Crystal & Space group & Case & Functional & Remark & Result & expt. \\
\hline
NbMnNi$_2$ & I4/mmm & 120° spiral magnetic order & PBEsol & - & mean distance to the closest neighbouring atom 2.548 Å & - \\
CsCl-type thallium bromide & - & - & GLLB-SC & - & electron effective mass 0.25 mₑ & electron mass 0.525 m_e (CsCl structure, polaron mass, R point) \\
CdGaAsSe & R3m & with the lattice vectors of CdGaSbSe & r²SCAN & - & mean distance to the closest neighbouring atom 2.595 Å; average As-site bond length (4 nearest neighbors) 2.636 Å & - \\
CsLaCdCl$_6$ & P312 & - & PBEsol & doubtful & orientationally averaged effective hole mass (harmonic average) 5.390 mₑ & - \\
HfFe$_6$Ge$_4$Si$_2$ & P6/mmm & - & HSE06 & - & calculated band gap 0.0 eV & - \\
Hf$_2$PtS$_6$ & R-3 & at p = 2 GPa & r²SCAN+rVV10 & - & calculated band gap 1.4 eV & - \\
Ca$_2$MgAu$_2$ & Immm & - & r²SCAN & - & ΔE$_f$ -0.7 eV atom⁻¹ & - \\
ordered Cu$_4$Sn$_{0.5}$Ge$_{0.5}$ & P422 & [110] axis strained uniaxially by +0.5% & PET-OMat-S (machine-learned potential) & - & strain energy per atom 0.105 meV atom⁻¹; uniaxial stress (+ tensile, − compressive) 0.483 GPa & - \\
ordered GeSe$_{0.75}$Te$_{0.25}$ & Pm & [010] axis strained uniaxially by -0.8% & rev-vdW-DF2 & - & electron effective mass 0.23 mₑ & - \\
ordered Ti$_{0.25}$Zr$_{0.75}$SSe & P3m1 & [1-100] axis strained uniaxially by +1% & r²SCAN+D3(BJ) & - & strain energy per atom 0.829 meV atom⁻¹; uniaxial stress (+ tensile, − compressive) 1.225 GPa & - \\
Mg$_2$LaRh & Cmcm & - & HSE06 & doubtful: it includes the strain energy of another functional's geometry & ΔE$_f$ -0.6 eV atom⁻¹ & - \\
Nb$_2$MoO$_8$ & C2/m & - & PET-OMAD-S (machine-learned potential) & without LO-TO splitting & highest-frequency Γ mode without LO–TO splitting 925 1/cm & - \\
CsGeBiI$_6$ & P-31c & - & r²SCAN & - & volume 52 A^3/atom & - \\
Hf$_2$NbFe$_4$Ge$_4$ & Immm & ferromagnetic & PBEsol & - & net magnetic moment μ 0.4 μB/atom & - \\
Zn$_5$CuSiO$_8$ & Immm & - & PBEsol & - & ΔE$_f$ -1.5 eV atom⁻¹ & - \\
Ti2W2Co2NiPt & Cmmm & - & LAK & - & DOS within ~0.2 eV of E$_F$ 0.849 states/eV per atom & - \\
RaP2O6 & P-31m & on the lattice of RaAs2O6 & M05 & - & calculated band gap 6.2 eV & - \\
NaCoRhF$_6$ & P312 & - & r²SCAN & - & optical absorption threshold at 10 per micron 5.818 eV; power reflection coefficient at 589 nm 5.748 %; n at 589 nm 1.615; k (589 nm) 0.124; n at 193 nm 2.424; k (193 nm) 0.918 & - \\
Y3GaO6 & R3 & - & LDA & doubtful: it includes the strain energy of another functional's geometry & ΔE$_f$ -3.4 eV atom⁻¹ & - \\
Hf$_2$Ta$_2$S$_5$Se$_3$ & #156 & - & HSE06+D3(BJ) & doubtful: it includes the strain energy of another functional's geometry & ΔE$_f$ -1.4 eV atom⁻¹ & - \\
Cu3FeS4 & I-42m & - & TM & - & calculated band gap 0.0 eV & - \\
Ir3RuTe8 & R-3 & - & MS0 & doubtful: it includes the strain energy of another functional's geometry & ΔE$_f$ -0.3 eV atom⁻¹ & - \\
W2RuAl3 & R-3m & - & SevenNet-0 (machine-learned potential) & - & C$_{44}$ 71.73 GPa; Poisson's ratio (Voigt–Reuss–Hill average) 0.337; v$_L$ (polycrystal) 5.276 km/s; transverse acoustic velocity v$_T$ in polycrystalline form 2.618 km/s; θ$_D$ from the mean sound velocity 357.4 K & - \\
CrIr4 & I4/m & - & SevenNet-l3i5 (machine-learned potential) & without LO-TO splitting & highest-frequency Γ mode without LO–TO splitting 237 1/cm & - \\
Mg$_2$ScZn & I4/mmm & - & PBEsol & - & volume 20 A^3/atom & - \\
magnesium cyanamide & R-3m & [0001] axis strained uniaxially by -2% & rev-vdW-DF2 & - & electron effective mass 0.96 mₑ & - \\
Zr$_4$NiIrGe$_2$Si$_2$ & Cm & - & HSE06 & - & ΔE$_f$ -1.0 eV atom⁻¹ & - \\
C$_4$H$_{20}$B$_4$Cl$_2$N$_2$O$_6$ & P-1 & [010] axis strained uniaxially by +2.4% & HSE06+D3 & - & calculated band gap 5.4 eV & - \\
ordered Mg$_{0.5}$Cd$_{0.5}$S & P-4m2 & with the lattice vectors of MgCdSe$_2$ & PBEsol+D3(BJ) & - & C$_{33}$ 48.08 GPa; C$_{44}$ 26.53 GPa; Poisson's ratio (Voigt–Reuss–Hill average) 0.249; v$_L$ (polycrystal) 4.368 km/s; transverse acoustic velocity v$_T$ in polycrystalline form 2.526 km/s; θ$_D$ from the mean sound velocity 278.5 K & - \\
UFeGa & P-62m & [0001] axis strained uniaxially by +1.6% & PBEsol & - & length of lattice vector a 6.391 Å; length of lattice vector c 3.979 Å; ρ$_{calc}$ 12.87 g/cm3; mean distance to the closest neighbouring atom 2.569 Å; shortest Fe–X distance (X in the first shell) 2.497 Å; maximum distance from Fe to its first-shell neighbors 2.756 Å & unstrained UFeGa (Fe2P type, P-62m): a = 6.731 Å \\
Y5HfN6 & C2/m & - & PBEsol & - & DOS within ~0.4 eV of E$_F$ 0.122 states/eV per atom; Voigt–Reuss–Hill shear modulus 140.5 GPa; Young's modulus E in the Hill approximation 337.6 GPa; Poisson's ratio (Voigt–Reuss–Hill average) 0.201; v$_L$ (polycrystal) 7.248 km/s; transverse acoustic velocity v$_T$ in polycrystalline form 4.433 km/s & - \\
Zr$_5$S$_4$ & I4/m & at p = 5 GPa & PET-OMat-S (machine-learned potential) & - & volume 19 A^3/atom & - \\